formula	symmetry	case	functional	remark	result
AlCNbTi	P3̄m1	+2.4% [0001] uniaxial strain	PBE	-	electronic DOS in a window of about ±0.2 eV centered on the Fermi energy 0.308 states/eV per atom; energy relative to the unstrained structure 6.077 meV atom⁻¹; axial stress under uniaxial loading (tensile positive) 5.732 GPa
Ni2GeSi	Pmn21	+1% biaxial strain in the (010) plane	optB88-vdW	-	electronic DOS in a window of about ±0.2 eV centered on the Fermi energy 0.317 states/eV per atom
AuBO₂	R3̄m	-	r2SCAN	doubtful	electronic DOS in a window of about ±0.2 eV centered on the Fermi energy 0.266 states/eV per atom
dicobalt silicide	P6₃/mmc	P = 6 GPa	LDA	-	electronic DOS in a window of about ±0.2 eV centered on the Fermi energy 0.867 states/eV per atom
ClTa₂	C2/m	-	PW91	-	electronic DOS in a window of about ±0.2 eV centered on the Fermi energy 0.663 states/eV per atom; mean Fermi velocity ⟨v_F⟩ 4.125 10⁵ m/s
Ni₃PtSi₄	P4/mmm	-	r2SCAN	-	electronic DOS in a window of about ±0.2 eV centered on the Fermi energy 0.253 states/eV per atom
Al₃Co₃TaTi	P4̄m2	-	PBEsol	-	electronic DOS in a window of about ±0.2 eV centered on the Fermi energy 1.065 states/eV per atom; spin polarization P close to the Fermi level -0.90 %; maximum atom-resolved spin moment 0.128 μ_B
rhombohedral Sb	R-3m	-3% biaxial strain in the (10-10) plane	vdW-DF-C09	doubtful: this method may have relaxed the cell to another structure than the given one	electronic DOS in a window of about ±0.2 eV centered on the Fermi energy 0.102 states/eV per atom; energy relative to the unstrained structure 4.624 meV atom⁻¹; average of the two in-plane principal stresses (tension taken as positive) -1.134 GPa
GeGa2Te4	R-3m	at 3 GPa	r²SCAN+D3(BJ)	-	electronic DOS in a window of about ±0.2 eV centered on the Fermi energy 0.430 states/eV per atom
Al2Ni	Fm-3m	on the lattice of Al2Cu	optB86b-vdW	-	electronic DOS in a window of about ±0.2 eV centered on the Fermi energy 0.452 states/eV per atom; mean Fermi velocity ⟨v_F⟩ 8.781 10⁵ m/s; maximum atom-resolved spin moment 0.000 μ_B
AlFeLa₂O₆	Pmmm	-	vdW-DF-C09	-	electronic DOS in a window of about ±0.2 eV centered on the Fermi energy 0.268 states/eV per atom; spin polarization P close to the Fermi level -56.02 %
Ca₃Hg₂	P4/mbm	using the Sr₃Hg₂ cell parameters	PBE	doubtful	electronic DOS in a window of about ±0.2 eV centered on the Fermi energy 0.899 states/eV per atom